Simulation summary

According to MS2, Ti₂GaC MAX phase (P6₃/mmc) (-1.2% uniaxial deformation along [0001]) has a density of states within about 0.2 eV of the Fermi level of 0.332 states/eV per atom.